{"compound": "CaMg4Rh", "space_group": "Pmma, #51", "system": "neutral vacant Mg site (VMg) (5-fold site), relative to the pure elements, supercell of 24 atoms", "method": "PBEsol", "defect formation energy [eV]": 1.50}
{"compound": "UOSe", "space_group": "P4/nmm, #129", "system": "neutral vacant U site (VU), relative to the pure elements, supercell of 24 atoms", "method": "SevenNet-0 (machine-learned potential)", "defect formation energy [eV]": 4.03}
{"compound": "TlBi2Cl7", "space_group": "P-1, #2", "system": "neutral vacant Cl site (VCl) (site 5 of 7), relative to the pure elements, supercell of 40 atoms", "method": "LDA", "remark": "doubtful: it includes the strain energy of another functional's geometry", "defect formation energy [eV]": 3.45}
{"compound": "PtCo7Si3Ge", "space_group": "Pm, #6", "system": "neutral B interstitial (B_i), relative to the pure elements, supercell of 24 atoms", "method": "r2SCAN", "defect formation energy [eV]": 1.04}
{"compound": "SnSi4", "space_group": "Cm", "system": "neutral Si-on-Sn antisite, 30-atom cell, Sn-rich", "method": "PBEsol", "defect formation energy [eV]": -0.41}
{"compound": "AlB2P2As", "space_group": "Cmc21, #36", "system": "neutral antisite B on the As sublattice (BAs), relative to the pure elements, supercell of 72 atoms", "method": "SCAN+rVV10", "remark": "doubtful: it includes the strain energy of another functional's geometry", "defect formation energy [eV]": 2.26}
{"compound": "Sc3PtZn3Si2", "space_group": "P31m", "system": "neutral Xe interstitial, 27-atom cell, from the pure elements", "method": "HSE06", "remark": "doubtful: it includes the strain energy of another functional's geometry", "defect formation energy [eV]": 10.86}
{"compound": "Nb2IrCo3", "space_group": "P63/mmc", "system": "neutral Nb vacancy, 36-atom cell, from the pure elements", "method": "SevenNet-0 (machine-learned potential)", "defect formation energy [eV]": 2.42}
{"compound": "MgPb2S2Se", "space_group": "P-3m1, #164", "system": "neutral antisite Se on the Pb sublattice (SePb), relative to the pure elements, supercell of 24 atoms", "method": "LDA", "remark": "doubtful: it includes the strain energy of another functional's geometry", "defect formation energy [eV]": 2.15}
{"compound": "K2LiSb", "space_group": "Cmcm, #63", "system": "neutral vacant Sb site (VSb), relative to the pure elements, supercell of 32 atoms", "method": "r2SCAN", "defect formation energy [eV]": 3.57}
{"compound": "Zr2Ti2Se5Te3", "space_group": "P1", "system": "neutral Ti vacancy, 36-atom cell, from the pure elements", "method": "rVV10", "defect formation energy [eV]": 4.01}
{"compound": "Zr2Pd2Cu2GaAl", "space_group": "P-4m2, #115", "system": "neutral antisite Pd on the Al sublattice (PdAl), relative to the pure elements, supercell of 32 atoms", "method": "r2SCAN", "defect formation energy [eV]": 0.74}
{"compound": "ScZnGa5", "space_group": "P4/mmm, #123", "system": "neutral B interstitial (B_i), relative to the pure elements, supercell of 28 atoms", "method": "r2SCAN", "remark": "doubtful: two programs disagree under PBEsol", "defect formation energy [eV]": 1.12}
{"compound": "FeMnAl2", "space_group": "P4/mmm, #123", "system": "neutral antisite Fe on the Mn sublattice (FeMn), relative to the pure elements, supercell of 32 atoms", "method": "PET-OMat-S (machine-learned potential)", "defect formation energy [eV]": -0.01}
{"compound": "CsAg3F6", "space_group": "P1, #1", "system": "neutral vacant Ag site (VAg) (site 2 of 3), relative to the pure elements, supercell of 30 atoms", "method": "r2SCAN", "defect formation energy [eV]": 0.78}
{"compound": "AgCu4F8", "space_group": "C2/m", "system": "neutral Ag-on-Cu antisite (site 1 of 2), 26-atom cell, from the pure elements", "method": "BEEF-vdW", "remark": "doubtful: it includes the strain energy of another functional's geometry", "defect formation energy [eV]": 1.16}